Computed values

When the reaction Ru(tmm)(CO)3 → C7H5O3Ru* + H* (by C-H scission; Ru(tmm)(CO)3 = tricarbonyl(trimethylenemethane)ruthenium) at a full inhibitor layer of benzenethiol (bound by PhSH → C6H5* + S* + ½ H2; 1.9 per nm²) on clean ruthenium (0001) surface (1.57 nm² cell, gas at 10 Pa) is calculated with transition-state theory on optB88-vdW//r²SCAN+rVV10 (remark: not checked against measurements; the inhibitors move aside, over an unknown barrier; with estimated vibrations), the log10 of the rate constant from the adsorbed state in s⁻¹ at 250 °C is -3.0.
When ion-pair production in the gas phase (e + ZrClBr → ZrCl⁺ + Br⁻ + e) is calculated with ωB97M-V//ωB97X-D3(BJ) (remark: not checked against measurements), the thermodynamic energy threshold E_thr at 0 K is 7.91 eV.
We ran PBE0-D3(BJ)//ωB97X-D3(BJ) on the reaction Si(O)HBr(g) + e⁻ → SiOBr(g) + H⁻(g) (remark: not checked against measurements) and found that its thermodynamic energy threshold E_thr at 0 K is 2.72 eV.
When an O atom (neighbours Ga at 1.96 Å (which has 4 O), In at 2.19 Å (5 O), In at 2.21 Å (5 O), In at 2.25 Å (5 O); 2.71 Å from the defect) at an O vacancy (charge +2; the missing O was bonded to 2 In, 1 Ga and 1 Zn; nearest metals Ga at 2.1 Å, In at 2.2 Å, In at 2.7 Å, Zn at 2.9 Å and Ga at 3.1 Å) in low-density amorphous InGaZnO₄ (4.75 g/cm³) is calculated with r²SCAN (remark: such values missed their lab check; a learned potential made the glass; includes a lasting rearrangement of the glass), the NQCC C_Q for ¹⁷O is 1.59 MHz and the ηQ is 0.56.
We ran HSE on In-site W with added H close to the a-HfO₂/a-In₃GaZn₂O₈ interface (1.3 Å into the amorphous In3GaZn2O8 from interface 1) (remark: one site in one model) and found that its net spin moment of the cell at charge +2 is 0.00 μ_B.
When interstitial H near the interface of pseudomorphic Al0.5Ga0.5N on GaN(0001) (5.3 Å into the GaN from interface 1, the Ga face, (0001), of GaN against Al0.5Ga0.5N, bonded to 1 N at charge +1, bonded to 3 Ga at charge -1) is calculated with HISS (remark: one site in one model; shallow levels aren't counted), the stable charge state at the VBM of GaN is 1 e and the q (EF at GaN CBM) is -1 e.
When the aqueous oxidation of the Ge-Ge bond of Ge(GeH3)2F-GeH3 (a cluster model of germanium) by HO2⁻ (3 further explicit waters, etchant at 1 mol/L, multistep oxidation) is calculated with ωB97M-V/SMD//B3LYP-D4 (remark: this method missed its lab check; ωB97M-V's barriers for Ge and SiGe are far above those from measured etch rates), the effective activation Gibbs energy at 25 °C (maximum rise above the lowest preceding minimum, reactants included) is 85.7 kJ mol⁻¹, the lg(k/s⁻¹) per bond from Eyring theory at 25 °C and c(etchant) = 1 mol/L is -2.2 and the log k2 (Eyring, per bond, k2 in M⁻¹ s⁻¹, 25 °C, infinite dilution) is -0.6.
We ran harmonic transition-state theory on r²SCAN+rVV10//rev-vdW-DF2 on the loss of one F atom from adsorbed SiHF₂ to the W(110) surface, leaving SiHF* and F* (remark: the same calculation in rev-vdW-DF2 missed its lab check on barriers) and found that its log₁₀ of the forward rate constant kf (s⁻¹) at 200 °C is 9.4, its log₁₀ of the forward rate constant kf (s⁻¹) at 300 °C is 10.0, its log₁₀ of the forward rate constant kf (s⁻¹) at 400 °C is 10.4 and its log10 of the site-normalized backward rate constant in s⁻¹ at unit coverages, 300 °C is 8.1.